| Compound | Symmetry | Case | Functional | Remark | net spin moment [μB/atom] |
|---|---|---|---|---|---|
| FeLiO3 | R-3, rhombohedral | - | PBEsol | - | 0.0 |
| Al4Ru2Ni4Co | P3m1, trigonal | +2.25% shear strain between [11-20] and [1-100] | PBEsol | - | 0.1 |
| NiSr2TeO6 | I4/m, tetragonal | - | LDA+U | not the ground state | 0.2 |
| Cu2CrSe4 | Aem2 | - | HSE06 | - | 0.1 |
| Pd2RhFe | P4/mmm, tetragonal | spins parallel | PBEsol | - | 1.1 |
| Mn12Si5 | R32, rhombohedral | - | EV93 | - | 1.8 |
| Pt7V6 | R-3m, rhombohedral | - | AM05 | - | 0.3 |
| Ni3Pt2Rh3Fe8 | Amm2, orthorhombic | - | PBEsol | - | 1.5 |
| TlNiRhCl6 | P-31m | - | HSE06 | - | 0.2 |
| CaSb2RuO6 | R3, rhombohedral | -4.5% uniaxial strain along [0001], other dimensions held | OFR2 | - | 0.2 |
| Ni5Co | Cmmm, orthorhombic | - | PBEsol | - | 0.8 |
| Co3Al | Pm-3m, cubic | - | LDA | - | 0.9 |